| Formula | Space group | Case | Method | Result |
|---|---|---|---|---|
| ordered InP<sub>0.25</sub>As<sub>0.75</sub> | P-43m, No. 215 | +1.6% strain applied along the [111] axis | PET-OMAD-S (machine-learned potential) | lowest zone-center optical phonon frequency (negative if imaginary) 52.15 cm-1 |
| rutile SnO2 | P42/mnm | +0.8% biaxial strain in the (001) plane | LDA | lowest zone-center optical phonon frequency (negative if imaginary) 102.5 cm-1 |
| ordered Si<sub>0.5</sub>Ge<sub>0.5</sub> | P3m1, No. 156 | - | PET-OMAD-S (machine-learned potential) | lowest zone-center optical phonon frequency (negative if imaginary) 66.22 cm-1 |
| ScYN2 | P4/mmm | - | RPBE | lowest zone-center optical phonon frequency (negative if imaginary) -163.7 cm-1 |
| LuSbO<sub>3</sub> | R-3, No. 148 | - | MACE-MPA-0 (machine-learned potential) | lowest zone-center optical phonon frequency (negative if imaginary) 105.5 cm-1 |
| LiAsO<sub>2</sub> | P4mm, No. 99 | - | rev-vdW-DF2 | lowest zone-center optical phonon frequency (negative if imaginary) -131.2 cm-1 |
| YSeH | P-6m2, No. 187 | (0001) in-plane biaxial strain of +1.5%, no out-of-plane cell relaxation | GGA-PBE | lowest zone-center optical phonon frequency (negative if imaginary) 171.5 cm-1; direction-averaged optical dielectric constant 8.739; polarization-averaged long-wavelength refractive index 2.956 |
| rock-salt HfC | Fm-3m | -1.6% biaxial strain in the (001) plane | GGA-PBE | lowest zone-center optical phonon frequency (negative if imaginary) 401.0 cm-1 |
| ScGaAl<sub>2</sub>Sb<sub>4</sub> | P4/mmm, No. 123 | - | SevenNet-0 (machine-learned potential) | lowest zone-center optical phonon frequency (negative if imaginary) 13.76 cm-1 |
| PbSi<sub>5</sub>C<sub>6</sub> | P3m1, No. 156 | - | GFN1-xTB (tight binding) | lowest zone-center optical phonon frequency (negative if imaginary) 69.94 cm-1 |
| BN | Fmm2 | - | rev-vdW-DF2 | lowest zone-center optical phonon frequency (negative if imaginary) 744.5 cm-1 |
| TaTe<sub>2</sub> | R-3m, No. 166 | -1.5% strain applied along the [11-20] axis | PBE+D3(BJ) | lowest zone-center optical phonon frequency (negative if imaginary) 110.3 cm-1 |
| Ti<sub>4</sub>ZnSiC<sub>2</sub> | P-6m2, No. 187 | - | PET-OMat-S (machine-learned potential) | lowest zone-center optical phonon frequency (negative if imaginary) 90.25 cm-1 |
| ordered Cd<sub>0.6</sub>Mg<sub>0.4</sub>S<sub>0.8</sub>Se<sub>0.2</sub> | R3m, No. 160 | - | PET-OMat-S (machine-learned potential) | lowest zone-center optical phonon frequency (negative if imaginary) 29.80 cm-1 |
| ScGaAl<sub>2</sub>O<sub>6</sub> | P-3m1, No. 164 | - | GGA-PBE | lowest zone-center optical phonon frequency (negative if imaginary) 113.2 cm-1; direction-averaged optical dielectric constant 3.962; polarization-averaged long-wavelength refractive index 1.990; birefringence Δn (n<sub>e</sub> − n<sub>o</sub>) -0.096 |
| ordered MgGe<sub>0.5</sub>Si<sub>0.5</sub>N<sub>2</sub> | Pc, No. 7 | - | PET-MAD-S 1.6+D3(BJ) (machine-learned potential) | lowest zone-center optical phonon frequency (negative if imaginary) 189.0 cm-1 |
| KSnPBr<sub>2</sub> | P-6m2, No. 187 | - | PET-MAD-S 1.6 (machine-learned potential) | lowest zone-center optical phonon frequency (negative if imaginary) -213.5 cm-1 |
| MoCoCdAl<sub>9</sub> | P-6m2, No. 187 | - | PET-OMat-S (machine-learned potential) | lowest zone-center optical phonon frequency (negative if imaginary) -63.49 cm-1 |
| YbSi | Cmcm, No. 63 | +1.6% strain along [100], no Poisson relaxation | GGA-PBEsol | lowest zone-center optical phonon frequency (negative if imaginary) 81.78 cm-1 |
| SrAuSi3 | I4mm | +2.25% biaxial strain in the (001) plane, other dimensions held | PET-OMAD-S (machine-learned potential) | lowest zone-center optical phonon frequency (negative if imaginary) 90.25 cm-1 |
| ordered Mg<sub>0.25</sub>Zn<sub>0.75</sub>Se | Pm-3m, No. 221 | - | GGA-PBE | lowest zone-center optical phonon frequency (negative if imaginary) 30.45 cm-1 |
| Ga2AlAs2Sb | Imm2 | - | LDA | lowest zone-center optical phonon frequency (negative if imaginary) 59.20 cm-1 |
| SnSi4Ge5 | I-4m2 | - | PET-OMAD-S (machine-learned potential) | lowest zone-center optical phonon frequency (negative if imaginary) 45.53 cm-1 |
| Sr<sub>2</sub>SnTiO<sub>6</sub> | I4/m, No. 87 | - | GGA-PBEsol | lowest zone-center optical phonon frequency (negative if imaginary) -39.08 cm-1; direction-averaged optical dielectric constant 4.991; polarization-averaged long-wavelength refractive index 2.234; birefringence Δn (n<sub>e</sub> − n<sub>o</sub>) 0.019 |